| formula | symmetry | theory | computed electronic band gap [eV] |
|---|---|---|---|
| TiNb2Cu | P4mm, tetragonal | DFT (r2SCAN) | 0.0 |
| Zr2Co3Sn2 | R3m | DFT (r2SCAN) | 0.0 |
| BaRh2(P2O7)2 | P-1, triclinic | GW (G0W0@r²SCAN) | 4.3 |
| NiRhAs | P4/nmm, tetragonal | hybrid DFT (HSE06) | 0.0 |